Cu₅Zn₂Ge (I4/mmm) | r2SCAN | absolute value of eQV_zz/h at the germanium nucleus 9.62 MHz | highest Ge NQR frequency 1.60 MHz
BaGa₃Sn (I4mm) | r2SCAN | volume-normalized absorption cross section of a small nanosphere in water (400–700 nm) 11 μm²/μm³ | volume-normalized absorption cross section of a small nanosphere in water (700–1350 nm) 4.3 μm²/μm³
Zr₆RhIn (R3̄) | r2SCAN | C15 -4.6 GPa
ZnGa₄Al₅ (Pmmm) | r2SCAN (remark: metallic, and in good metals electrons carry most of the heat) | ratio of bulk modulus to shear modulus 4.82 | longitudinal sound velocity vL 4.45 km s⁻¹ | shear-wave speed cs 1.79 km s⁻¹ | mean acoustic wave velocity 2.03 km s⁻¹ | Debye temperature (ΘD) 239 K | minimum lattice thermal conductivity κ_min 0.70 W/m-K
Na₃Tm₂YO₆ (C2/m) | r2SCAN | shortest Tm–O distance 2.24 angstrom | shortest Y–O distance 2.28 angstrom | shortest Na–O distance 2.47 angstrom
Mg₃ZnIn (C2/m) | r2SCAN | K0 48 GPa
RbNaSiS3 (P-1) | r²SCAN+rVV10 | electric field gradient (EFG) Vzz at rubidium nuclei -2.40 ×10²¹ V/m² | asymmetry parameter of the electric field gradient at Rb 0.41 | absolute value of eQV_zz/h at the rubidium nucleus 7.76 MHz | highest Rb NQR frequency 3.99 MHz | electric field gradient (EFG) Vzz at sodium nuclei 0.29 ×10²¹ V/m² | asymmetry parameter of the electric field gradient at Na 0.90
Ta₂Mn₂Ir₂GaAl (P4̄m2) | r2SCAN | ΔHf -0.51 eV/atom
Y₃Zn₃Si₂ (Cmcm) | r2SCAN | resistivity × MFP, worst axis 37.7 ×10⁻¹⁶ Ω m²
LiCoF6 (P-1) | r²SCAN+U shifted to the HSE06 gap | E_onset (direct absorption, α = 1/μm) 2.86 eV | theoretical onset energy in excess of the band gap Eg 0.06 eV | E_onset (direct absorption, α = 10/μm) 2.96 eV | linear absorption coefficient (direct transitions, 589 nm) 0.00 per μm | ideal solar conversion efficiency of a 0.5 micron thick PV cell without phonon-assisted absorption 6.2 %
Y3IrAgAuIn3 (P-6) | r2SCAN | shortest Ag–In distance 2.82 angstrom | shortest Au–In distance 2.90 angstrom | shortest Ir–In distance 2.90 angstrom | shortest Y–Ir distance 2.93 angstrom
Sr₂Mg₄AlSn₃ (P4̄m2) | r2SCAN | L* value 75 | CIELAB a* -3 | colour coordinate b* -6 | C*ab 7